First-principles data

compound  symmetry  method  result
YbSc₃(BO₃)₄  P-1, #2  DFT (r2SCAN)  shortest B–O bond length 1.37 angstrom; shortest Sc–O bond length 2.08 angstrom; shortest Yb–O bond length 2.23 angstrom
KBeVSe3  Cmcm  DFT (r2SCAN)  shortest Be–Se bond length 2.23 angstrom; shortest V–Se bond length 2.58 angstrom; shortest K–Se bond length 3.29 angstrom
YSnSi  Cmcm, #63  DFT (r2SCAN)  distance between nearest silicon atoms 2.45 angstrom; distance between nearest tin atoms 2.91 angstrom; shortest Y–Si bond length 3.02 angstrom
CuAs₂O₆  C2/c, #15  r2SCAN+U  shortest As–O bond length 1.64 angstrom; shortest Cu–O bond length 1.94 angstrom
Ba₄CaAl₅Sn  P-6m2, #187  DFT (r2SCAN)  distance between nearest aluminum atoms 2.71 angstrom; shortest Ba–Al bond length 3.44 angstrom; shortest Ca–Sn bond length 3.44 angstrom
LaAuZn₂  Amm2, #38  DFT (r2SCAN)  distance between nearest zinc atoms 2.57 angstrom; shortest Au–Zn bond length 2.75 angstrom; shortest La–Zn bond length 3.05 angstrom
Mg₁₇RhAl₁₁  Cm, #8  DFT (r2SCAN)  shortest Rh–Al bond length 2.51 angstrom; distance between nearest aluminum atoms 2.65 angstrom; shortest Mg–Rh bond length 2.78 angstrom; shortest Mg–Al bond length 2.85 angstrom; distance between nearest magnesium atoms 2.95 angstrom
CdZnCo₂F₈  Cmmm, #65  r2SCAN+U  shortest Co–F bond length 2.02 angstrom; shortest Zn–F bond length 2.03 angstrom; shortest Cd–F bond length 2.18 angstrom
Sr₂Pd₂Au₁₅  R-3m, #166  DFT (r2SCAN)  distance between nearest gold atoms 2.75 angstrom; distance between nearest palladium atoms 2.75 angstrom; shortest Sr–Pd bond length 3.30 angstrom
Y₃Rh  Pnma, #62  DFT (r2SCAN)  shortest Y–Rh bond length 2.74 angstrom
Ca2Au7Ge2  C2/m  DFT (r2SCAN)  shortest Au–Ge bond length 2.56 angstrom; shortest Ca–Au bond length 3.06 angstrom
VCuGaAl  Pmmm, #47  DFT (r2SCAN)  shortest Cu–Al bond length 2.63 angstrom; shortest V–Ga bond length 2.63 angstrom